Computed values

r2SCAN gives NiPdSi [P4/nmm] a density of states within about 0.2 eV of the Fermi level of 0.421 states/eV per atom. vdW-DF-C09 gives MnCo2Ni5 [Cmmm] a density of states within about 0.2 eV of the Fermi level of 1.233 states/eV per atom, a spin polarisation near the Fermi level of -32.41 % and a largest spin moment on one atom of 2.642 μB. r2SCAN gives Ca2Ti2O5 [P4/mmm] (on the lattice of Sr2Ti2O5) a density of states within about 0.2 eV of the Fermi level of 0.341 states/eV per atom, a shear modulus (Hill average) of 59.30 GPa, a Young's modulus (Hill average) of 151.2 GPa, an elastic constant C11 of 243.8 GPa, an elastic constant C12 of 150.1 GPa and an elastic constant C13 of 47.46 GPa. LDA predicts that Hf3S2Se2Te2 [P3m1] (+1.8% shear strain between [1-100] and [0001]) has a density of states within about 0.2 eV of the Fermi level of 0.232 states/eV per atom. PBEsol predicts that Mn4GaGe3 [R3] (+1.2% biaxial strain in the (10-10) plane) has a density of states within about 0.2 eV of the Fermi level of 0.774 states/eV per atom, a spin polarisation near the Fermi level of 15.55 %, a largest spin moment on one atom of 1.826 μB, an energy relative to the unstrained cell of 2.068 meV/atom and a mean in-plane stress, positive in tension of 2.626 GPa. TM gives Co2Ru2GeSi [P4mm] (on the lattice of Co2Ni2GeSi) a density of states within about 0.2 eV of the Fermi level of 1.222 states/eV per atom. PBEsol predicts that CaCuO2 [P4/mmm] has a density of states within about 0.2 eV of the Fermi level of 0.176 states/eV per atom and a mean Fermi velocity of 6.680 10⁵ m/s. LDA predicts that MnPd3Au4 [Immm] has a density of states within about 0.2 eV of the Fermi level of 0.387 states/eV per atom, a spin polarisation near the Fermi level of -31.72 % and a largest spin moment on one atom of 3.914 μB. vdW-DF-cx gives AuAgBr5 [C2/m] (+1.6% biaxial strain in the (100) plane, other dimensions held) a density of states within about 0.2 eV of the Fermi level of 0.557 states/eV per atom. BEEF-vdW gives WNi4 [I4/m] (on the lattice of MnNi4) a density of states within about 0.2 eV of the Fermi level of 0.896 states/eV per atom. HSE03 predicts that NbW2Pt2Al4 [C222] (at 4 GPa) has a density of states within about 0.2 eV of the Fermi level of 0.501 states/eV per atom. TASK gives Mg2PdCu3 [R-3m] a density of states within about 0.2 eV of the Fermi level of 0.286 states/eV per atom. LDA gives C40 TiSi2 [P6222] (at 1.5 GPa) a density of states within about 0.2 eV of the Fermi level of 0.394 states/eV per atom. HSE06 predicts that NiPt3Te4 [Fmmm] (+3% biaxial strain in the (001) plane, other dimensions held) has a density of states within about 0.2 eV of the Fermi level of 0.077 states/eV per atom. PBEsol+SOC predicts that FeCoSi [P3m1] has a density of states within about 0.2 eV of the Fermi level of 0.680 states/eV per atom, a largest spin moment on one atom of 2.596 μB and a largest orbital moment on one atom, in size of 0.058 μB. PBEsol+SOC gives CuMoFe2Pt4 [P4/mmm] (+1.5% biaxial strain in the (001) plane) a density of states within about 0.2 eV of the Fermi level of 0.683 states/eV per atom, a largest spin moment on one atom of 2.896 μB and a largest orbital moment on one atom, in size of 0.067 μB.